| compound | space group | system | functional | result |
|---|---|---|---|---|
| ZrPt3Se8 | P2/m, No. 10 | -0.8% biaxial strain parallel to (001) | PBE+D3(BJ) | lattice constant a 6.321 Å; lattice constant b 3.722 Å; lattice constant c 10.85 Å; density 8.511 g/cm³; mean distance to the nearest neighbour 2.548 Å; shortest distance from Zr to its first shell of neighbours 2.681 Å |
| InAl3PAs3 | Pm, No. 6 | uniaxial strain ∥ [001]: -1.6% | PBEsol | lattice constant a 6.650 Å; lattice constant b 4.063 Å; lattice constant c 6.886 Å; density 4.030 g/cm³; mean distance to the nearest neighbour 2.438 Å; shortest distance from Al to its first shell of neighbours 2.395 Å |
| BaHfO2S | P4/mmm, No. 123 | - | PBEsol | lattice constant a 4.216 Å; lattice constant c 5.026 Å; density 7.061 g/cm³; mean distance to the nearest neighbour 2.364 Å |
| MoTiTe4 | P4/mmm, No. 123 | - | PBEsol | lattice constant a 4.738 Å; lattice constant c 6.666 Å; density 7.258 g/cm³; mean distance to the nearest neighbour 2.884 Å; shortest distance from Ti to its first shell of neighbours 2.915 Å; longest distance from Ti to its first shell of neighbours 2.915 Å |
| TaNbC2 | P-6m2 | - | PBE | lattice constant a 3.108 Å; lattice constant c 5.353 Å; density 11.04 g/cm³; mean distance to the nearest neighbour 2.239 Å |
| RuV2NbO8 | Cm, No. 8 | - | PBEsol | lattice constant a 12.11 Å; lattice constant b 3.870 Å; lattice constant c 6.405 Å; density 4.904 g/cm³; mean distance to the nearest neighbour 1.835 Å; β of the conventional cell 107.0 ° |
| Ti2SiO6 | C2, No. 5 | - | PBEsol | lattice constant a 9.177 Å; lattice constant b 5.566 Å; lattice constant c 5.933 Å; density 2.409 g/cm³; mean distance to the nearest neighbour 1.712 Å; β of the conventional cell 91.01 ° |
| Pt2PdNiSi4 | Pm, No. 6 | under an applied pressure of 16 GPa | PBE | lattice constant a 5.393 Å; lattice constant b 3.423 Å; lattice constant c 5.821 Å; density 10.32 g/cm³; mean distance to the nearest neighbour 2.349 Å; shortest distance from Pt to its first shell of neighbours 2.339 Å |
| Pb5SSeTe3 | I4mm | -0.8% uniaxial strain along [001] | PBE | lattice constant a 4.538 Å; lattice constant c 31.69 Å; density 7.786 g/cm³; mean distance to the nearest neighbour 3.082 Å; shortest distance from Se to its first shell of neighbours 2.980 Å; longest distance from Se to its first shell of neighbours 3.210 Å |
| GeSi2 | Cm | +0.8% uniaxial strain along [010] | PBE | lattice constant a 10.91 Å; lattice constant b 3.960 Å; lattice constant c 12.98 Å; density 3.050 g/cm³; mean distance to the nearest neighbour 2.381 Å; shortest distance from Ge to its first shell of neighbours 2.417 Å |
| AlGaV2Se8 | C2, No. 5 | - | PBEsol | lattice constant a 7.709 Å; lattice constant b 10.15 Å; lattice constant c 7.710 Å; density 4.570 g/cm³; mean distance to the nearest neighbour 2.300 Å; β of the conventional cell 90.02 ° |
| Ge3Si3N8 | C2, No. 5 | +3% biaxial strain parallel to (100) | PBEsol | lattice constant a 9.360 Å; lattice constant b 6.840 Å; lattice constant c 6.777 Å; density 4.592 g/cm³; mean distance to the nearest neighbour 1.779 Å; shortest distance from Ge to its first shell of neighbours 1.850 Å |